First-principles data

crystal  space group  system  functional  result
Sn₂GeSe₃  C2/m  C2/m order  PET-MAD-S 1.6 (machine-learned potential)  volume 25.9 Å³/atom
Ca₂MnO₃  Immm  -  DD-r2SCANH  net magnetic moment 0.00 μB/atom
CaPbSn2O6  Pmm2  at 12 GPa  PET-MAD-S 1.6 (machine-learned potential)  volume 12.5 Å³/atom
Y₃FeGa₅  P6̄2m  -  SOGGA  density of states within about 0.2 eV of the Fermi level 0.751 states/eV per atom; spin polarisation near the Fermi level -57.47 %; largest spin moment on one atom 1.422 μB
ScHf₃C₂S₂  P3m1  -  vdW-DF-cx  formation energy -1.56 eV/atom
Cu₂ZnSiSe₄  Pmn2₁  -  hybrid DFT (HSE06)  onset of strong absorption (10 per μm) 3.223 eV; reflectance at 589 nm 24.64 %; refractive index at 589 nm 2.970; extinction coefficient at 589 nm 0.068; refractive index at 193 nm 2.652; extinction coefficient at 193 nm 1.570
Sn₂PtS₃Se₃  P3m1  +1% uniaxial strain along [1-100]  TPSSh  calculated smallest direct gap 1.812 eV
KMnAs  P4/nmm  at 4.5 GPa  DFT-PBEsol  volume 19.1 Å³/atom